Relaxed structures from a DFT study of CH3 adsorbed on Al-terminated RuAl(100) precovered with 22.3 Ru per nm²

They can include metastable forms and reference structures, such as a clean host or a free molecule. Learned potentials proposed many of the starting structures, and made any amorphous part.

A slab (Al48CH3Ru60, net moment 9.2 μB), relaxed in rev-vdW-DF2 with the first 48 atoms held:
112
Lattice="10.7907 0 0 -4.1503 9.9606 0 0 0 27.5" pbc="T T F"
Al 0 0 6
Al 4.15 0.83 6
Al 8.3 1.66 6
Al 1.66 2.49 6
Al 5.81 3.32 6
Al -0.83 4.15 6
Al 3.32 4.98 6
Al 7.471 5.81 6
Al 0.83 6.64 6
Al 4.98 7.471 6
Al -1.66 8.3 6
Al 2.49 9.131 6
Ru 2.075 0.415 7.496
Ru 6.225 1.245 7.496
Ru -0.415 2.075 7.496
Ru 3.735 2.905 7.496
Ru 7.886 3.735 7.496
Ru 1.245 4.565 7.496
Ru 5.395 5.395 7.496
Ru -1.245 6.225 7.496
Ru 2.905 7.056 7.496
Ru 7.055 7.886 7.496
Ru 0.415 8.716 7.496
Ru 4.565 9.546 7.496
Al 0 0 8.993
Al 4.15 0.83 8.993
Al 8.3 1.66 8.993
Al 1.66 2.49 8.993
Al 5.81 3.32 8.993
Al -0.83 4.15 8.993
Al 3.32 4.98 8.993
Al 7.471 5.81 8.993
Al 0.83 6.64 8.993
Al 4.98 7.471 8.993
Al -1.66 8.3 8.993
Al 2.49 9.131 8.993
Ru 2.075 0.415 10.489
Ru 6.225 1.245 10.489
Ru -0.415 2.075 10.489
Ru 3.735 2.905 10.489
Ru 7.886 3.735 10.489
Ru 1.245 4.565 10.489
Ru 5.395 5.395 10.489
Ru -1.245 6.225 10.489
Ru 2.905 7.056 10.489
Ru 7.055 7.886 10.489
Ru 0.415 8.716 10.489
Ru 4.565 9.546 10.489
Al 4.145 0.837 11.972
Al 8.299 1.658 11.966
Al 1.666 2.49 11.973
Al 5.801 3.323 11.97
Al -0.828 4.154 11.971
Al 3.322 4.976 11.972
Al 7.468 5.816 11.973
Al 0.828 6.637 11.97
Al 4.989 7.468 11.972
Al -1.665 8.3 11.972
Al 2.492 9.133 11.968
Al -4.144 9.953 11.97
Ru 2.074 0.412 13.496
Ru 6.218 1.254 13.475
Ru -0.411 2.07 13.471
Ru 3.729 2.912 13.504
Ru 7.879 3.737 13.471
Ru 1.249 4.565 13.491
Ru 5.393 5.394 13.496
Ru -1.247 6.229 13.491
Ru 2.908 7.051 13.475
Ru 7.064 7.882 13.504
Ru 0.41 8.716 13.475
Ru 4.577 9.542 13.475
Al 0.006 0.007 14.913
Al 4.146 0.824 14.897
Al 8.308 1.671 14.868
Al 1.636 2.485 14.912
Al 5.815 3.329 14.912
Al -0.839 4.137 14.88
Al 3.313 5.002 14.924
Al 7.475 5.786 14.911
Al 0.836 6.649 14.893
Al 4.976 7.464 14.898
Al -1.637 8.302 14.923
Al 2.488 9.127 14.858
Ru 6.245 1.227 16.473
Ru 3.702 2.907 16.547
Ru 1.196 4.571 16.538
Ru -1.222 6.183 16.538
Ru 7.071 7.855 16.547
Ru 4.54 9.557 16.474
Ru 2.091 0.426 16.574
Ru -0.48 2.091 16.571
Ru 7.924 3.682 16.57
Ru 5.4 5.413 16.575
Ru 2.881 7.142 16.571
Ru 0.504 8.727 16.57
Ru 4.193 0.852 17.993
Ru 1.628 2.512 18.007
Ru 5.798 3.284 17.97
Ru 3.281 5.005 17.974
Ru 7.504 5.789 18.009
Ru 0.821 6.628 18.03
Ru 4.984 7.517 17.991
Ru -1.622 8.274 17.975
Ru 6.613 9.935 17.969
Ru 8.209 1.525 18.069
Ru -0.82 4.167 18.072
Ru 2.566 9.246 18.125
C 7.632 0.66 19.889
H 2.827 9.637 19.958
H 8.528 0.366 20.456
H 7.017 1.375 20.456

A slab (Al48CH3Ru60, net moment 2.5 μB), relaxed in rev-vdW-DF2 with the first 48 atoms held:
112
Lattice="10.7907 0 0 -4.1503 9.9606 0 0 0 27.5" pbc="T T F"
Al 0 0 6
Al 4.15 0.83 6
Al 8.3 1.66 6
Al 1.66 2.49 6
Al 5.81 3.32 6
Al -0.83 4.15 6
Al 3.32 4.98 6
Al 7.471 5.81 6
Al 0.83 6.64 6
Al 4.98 7.471 6
Al -1.66 8.3 6
Al 2.49 9.131 6
Ru 2.075 0.415 7.496
Ru 6.225 1.245 7.496
Ru -0.415 2.075 7.496
Ru 3.735 2.905 7.496
Ru 7.886 3.735 7.496
Ru 1.245 4.565 7.496
Ru 5.395 5.395 7.496
Ru -1.245 6.225 7.496
Ru 2.905 7.056 7.496
Ru 7.055 7.886 7.496
Ru 0.415 8.716 7.496
Ru 4.565 9.546 7.496
Al 0 0 8.993
Al 4.15 0.83 8.993
Al 8.3 1.66 8.993
Al 1.66 2.49 8.993
Al 5.81 3.32 8.993
Al -0.83 4.15 8.993
Al 3.32 4.98 8.993
Al 7.471 5.81 8.993
Al 0.83 6.64 8.993
Al 4.98 7.471 8.993
Al -1.66 8.3 8.993
Al 2.49 9.131 8.993
Ru 2.075 0.415 10.489
Ru 6.225 1.245 10.489
Ru -0.415 2.075 10.489
Ru 3.735 2.905 10.489
Ru 7.886 3.735 10.489
Ru 1.245 4.565 10.489
Ru 5.395 5.395 10.489
Ru -1.245 6.225 10.489
Ru 2.905 7.056 10.489
Ru 7.055 7.886 10.489
Ru 0.415 8.716 10.489
Ru 4.565 9.546 10.489
Al 0.825 6.642 11.949
Al 10.789 0.002 11.993
Al 4.137 0.846 11.967
Al 8.336 1.637 11.977
Al 1.665 2.495 11.984
Al 5.816 3.315 11.956
Al -0.813 4.143 11.967
Al 3.324 4.976 11.961
Al 7.451 5.817 11.967
Al 4.979 7.464 11.983
Al -1.7 8.327 11.972
Al 2.504 9.119 11.967
Ru 6.262 1.23 13.449
Ru 7.912 3.708 13.449
Ru -1.276 6.258 13.438
Ru 0.374 8.731 13.435
Ru 2.052 0.443 13.537
Ru -0.383 2.069 13.54
Ru 3.759 2.924 13.494
Ru 1.265 4.59 13.486
Ru 5.384 5.364 13.492
Ru 2.889 7.027 13.479
Ru 7.021 7.896 13.538
Ru 4.585 9.52 13.537
Al 4.179 0.845 14.823
Al -0.82 4.204 14.808
Al 7.465 5.775 14.821
Al 0.749 6.699 14.817
Al 2.452 9.095 14.808
Al 8.349 1.63 14.927
Al 1.732 2.594 14.929
Al 5.903 3.257 14.859
Al 4.909 7.363 14.92
Al -1.714 8.342 14.924
Al 10.786 0.005 15.016
Al 3.33 4.973 14.961
Ru 6.222 1.077 16.465
Ru 8.039 3.811 16.493
Ru -1.351 6.218 16.481
Ru 0.392 8.805 16.471
Ru 2.275 0.677 16.608
Ru -0.258 2.385 16.598
Ru 4.055 2.776 16.594
Ru 1.023 4.834 16.558
Ru 5.626 5.145 16.591
Ru 2.597 7.165 16.566
Ru 6.873 7.609 16.601
Ru 4.351 9.257 16.607
Ru 10.771 0.01 17.538
Ru 8.447 1.555 17.629
Ru 3.316 4.976 17.567
Ru -1.832 8.406 17.699
Ru 1.866 2.836 17.868
Ru 4.758 7.143 17.917
Ru 4.4 0.768 18.141
Ru 6.142 3.107 18.06
Ru 7.557 5.647 18.137
Ru 0.544 6.82 18.099
Ru -0.87 4.397 18.155
Ru 2.256 9.084 18.186
C 5.257 0.273 19.988
H 1.987 9.467 20.068
H 5.663 1.163 20.495
H 0.32 9.758 20.596

A slab (Al48CH3Ru60, net moment 10.1 μB), relaxed in rev-vdW-DF2 with the first 48 atoms held:
112
Lattice="10.7907 0 0 -4.1503 9.9606 0 0 0 27.5" pbc="T T F"
Al 0 0 6
Al 4.15 0.83 6
Al 8.3 1.66 6
Al 1.66 2.49 6
Al 5.81 3.32 6
Al -0.83 4.15 6
Al 3.32 4.98 6
Al 7.471 5.81 6
Al 0.83 6.64 6
Al 4.98 7.471 6
Al -1.66 8.3 6
Al 2.49 9.131 6
Ru 2.075 0.415 7.496
Ru 6.225 1.245 7.496
Ru -0.415 2.075 7.496
Ru 3.735 2.905 7.496
Ru 7.886 3.735 7.496
Ru 1.245 4.565 7.496
Ru 5.395 5.395 7.496
Ru -1.245 6.225 7.496
Ru 2.905 7.056 7.496
Ru 7.055 7.886 7.496
Ru 0.415 8.716 7.496
Ru 4.565 9.546 7.496
Al 0 0 8.993
Al 4.15 0.83 8.993
Al 8.3 1.66 8.993
Al 1.66 2.49 8.993
Al 5.81 3.32 8.993
Al -0.83 4.15 8.993
Al 3.32 4.98 8.993
Al 7.471 5.81 8.993
Al 0.83 6.64 8.993
Al 4.98 7.471 8.993
Al -1.66 8.3 8.993
Al 2.49 9.131 8.993
Ru 2.075 0.415 10.489
Ru 6.225 1.245 10.489
Ru -0.415 2.075 10.489
Ru 3.735 2.905 10.489
Ru 7.886 3.735 10.489
Ru 1.245 4.565 10.489
Ru 5.395 5.395 10.489
Ru -1.245 6.225 10.489
Ru 2.905 7.056 10.489
Ru 7.055 7.886 10.489
Ru 0.415 8.716 10.489
Ru 4.565 9.546 10.489
Al 4.153 0.829 11.973
Al 8.298 1.661 11.971
Al 1.661 2.49 11.971
Al 5.812 3.319 11.971
Al -0.832 4.152 11.973
Al 3.32 4.98 11.97
Al 7.473 5.809 11.973
Al 0.828 6.642 11.971
Al 4.981 7.471 11.971
Al -1.659 8.299 11.971
Al 2.488 9.133 11.972
Al -4.151 9.96 11.97
Ru 2.076 0.413 13.481
Ru 6.226 1.248 13.492
Ru -0.416 2.075 13.48
Ru 3.737 2.905 13.483
Ru 7.885 3.733 13.491
Ru 1.244 4.566 13.482
Ru 5.396 5.393 13.483
Ru -1.244 6.227 13.492
Ru 2.903 7.055 13.482
Ru 7.058 7.886 13.485
Ru 0.412 8.714 13.491
Ru 4.565 9.548 13.484
Al 0.003 0.004 14.901
Al 4.145 0.831 14.906
Al 8.311 1.66 14.907
Al 1.659 2.488 14.892
Al 5.803 3.324 14.909
Al -0.827 4.146 14.903
Al 3.32 4.98 14.9
Al 7.469 5.809 14.899
Al 0.836 6.635 14.906
Al 4.979 7.469 14.887
Al -1.664 8.31 14.909
Al 2.49 9.129 14.897
Ru 6.23 1.243 16.543
Ru 7.884 3.735 16.549
Ru 1.254 4.532 16.549
Ru 5.389 5.413 16.547
Ru -1.244 6.226 16.543
Ru 2.922 7.059 16.544
Ru 7.037 7.883 16.539
Ru 0.42 8.711 16.549
Ru 4.567 9.529 16.537
Ru 2.063 0.449 16.563
Ru -0.381 2.079 16.56
Ru 3.698 2.902 16.552
Ru 4.169 0.825 18.016
Ru 8.304 1.647 18
Ru 5.802 3.323 17.996
Ru -0.839 4.163 18.02
Ru 3.325 4.993 18.025
Ru 7.473 5.814 18.011
Ru 0.838 6.632 17.999
Ru 4.981 7.477 18.037
Ru -1.671 8.297 17.997
Ru 2.495 9.133 18.015
Ru 6.622 9.938 18.024
Ru 1.665 2.504 18.076
C 1.673 2.53 20.146
H 2.129 1.596 20.51
H 0.634 2.603 20.506
H 2.253 3.394 20.505

A slab (Al48Ru60, net moment 4.6 μB), relaxed in rev-vdW-DF2 with the first 48 atoms held:
108
Lattice="10.7907 0 0 -4.1503 9.9606 0 0 0 27.5" pbc="T T F"
Al 0 0 6
Al 4.15 0.83 6
Al 8.3 1.66 6
Al 1.66 2.49 6
Al 5.81 3.32 6
Al -0.83 4.15 6
Al 3.32 4.98 6
Al 7.471 5.81 6
Al 0.83 6.64 6
Al 4.98 7.471 6
Al -1.66 8.3 6
Al 2.49 9.131 6
Ru 2.075 0.415 7.496
Ru 6.225 1.245 7.496
Ru -0.415 2.075 7.496
Ru 3.735 2.905 7.496
Ru 7.886 3.735 7.496
Ru 1.245 4.565 7.496
Ru 5.395 5.395 7.496
Ru -1.245 6.225 7.496
Ru 2.905 7.056 7.496
Ru 7.055 7.886 7.496
Ru 0.415 8.716 7.496
Ru 4.565 9.546 7.496
Al 0 0 8.993
Al 4.15 0.83 8.993
Al 8.3 1.66 8.993
Al 1.66 2.49 8.993
Al 5.81 3.32 8.993
Al -0.83 4.15 8.993
Al 3.32 4.98 8.993
Al 7.471 5.81 8.993
Al 0.83 6.64 8.993
Al 4.98 7.471 8.993
Al -1.66 8.3 8.993
Al 2.49 9.131 8.993
Ru 2.075 0.415 10.489
Ru 6.225 1.245 10.489
Ru -0.415 2.075 10.489
Ru 3.735 2.905 10.489
Ru 7.886 3.735 10.489
Ru 1.245 4.565 10.489
Ru 5.395 5.395 10.489
Ru -1.245 6.225 10.489
Ru 2.905 7.056 10.489
Ru 7.055 7.886 10.489
Ru 0.415 8.716 10.489
Ru 4.565 9.546 10.489
Al -0.001 0 11.995
Al 4.138 0.845 11.967
Al 8.338 1.635 11.975
Al 1.664 2.495 11.984
Al 5.816 3.317 11.954
Al -0.813 4.143 11.967
Al 3.322 4.979 11.962
Al 7.452 5.817 11.966
Al 0.826 6.643 11.951
Al 4.978 7.466 11.984
Al -1.699 8.326 11.973
Al 2.503 9.117 11.967
Ru 6.264 1.231 13.445
Ru 7.914 3.705 13.445
Ru -1.275 6.257 13.44
Ru 0.374 8.731 13.44
Ru 2.056 0.443 13.538
Ru -0.383 2.069 13.54
Ru 3.757 2.926 13.489
Ru 1.259 4.591 13.485
Ru 5.385 5.367 13.489
Ru 2.887 7.033 13.486
Ru 7.022 7.893 13.538
Ru 4.583 9.518 13.54
Al 4.19 0.847 14.822
Al 5.9 3.261 14.842
Al -0.826 4.2 14.816
Al 7.47 5.766 14.821
Al 0.744 6.698 14.827
Al 2.445 9.108 14.816
Al 8.349 1.628 14.928
Al 1.733 2.597 14.923
Al 3.323 4.978 14.95
Al 4.91 7.362 14.924
Al -1.713 8.336 14.925
Al -0.001 0.001 15.008
Ru 6.237 1.109 16.499
Ru 8.016 3.777 16.499
Ru -1.355 6.206 16.495
Ru 0.39 8.825 16.496
Ru 2.273 0.681 16.599
Ru -0.245 2.371 16.595
Ru 4.059 2.791 16.579
Ru 1.022 4.823 16.567
Ru 5.625 5.14 16.581
Ru 2.581 7.162 16.569
Ru 6.887 7.601 16.597
Ru 4.357 9.276 16.593
Ru 10.783 0.005 17.53
Ru 3.32 4.98 17.557
Ru 8.467 1.549 17.672
Ru -1.827 8.412 17.7
Ru 1.875 2.82 17.887
Ru 4.759 7.147 17.883
Ru 4.344 0.835 18.138
Ru 6.119 3.114 18.097
Ru -0.877 4.354 18.143
Ru 7.543 5.631 18.138
Ru 0.537 6.835 18.109
Ru 2.284 9.098 18.143
